DFT results

compound, case, theory, remark, C_Q(¹⁷O) [MHz], η (EFG)
InGaZnO₄ quenched into the amorphous state at 270 K ps⁻¹, "O atom (bonded to 2 In and 2 Zn at 2.05 to 2.16 Å), undefected host, quenched structure no. 4", r2SCAN meta-GGA, such values missed their lab check; a learned potential made the glass, 3.31, 0.49